{"compound": "N_O in amorphous In-Ga-Zn-O (In:Ga:Zn = 1:2:1)", "system": "at an O site originally bonded to Ga at 1.84 Å, Ga at 1.93 Å, In at 2.10 Å, Zn at 2.30 Å", "method": "r2SCAN", "remark": "a learned potential made the glass; not checked against measurements, and a related check on crystals missed; a single hole may be bound too weakly; one site in one model", "transition level ε(+/0) measured down from the CBM [eV]": 0.50, "transition level ε(0/−) measured down from the CBM [eV]": 1.28, "transition level ε(+/0) measured from the VBM [eV]": 1.00, "transition level ε(0/−) measured from the VBM [eV]": 0.21}